DFT-PBEsol predicts that K4H3Cl (Pm-3m) (remark: doubtful) has a hole effective mass mh* harmonically averaged over directions of 1.678 mₑ.
MS2 gives cubic potassium antimonide (Fm-3m) (remark: doubtful) a hole effective mass mh* harmonically averaged over directions of 0.596 mₑ.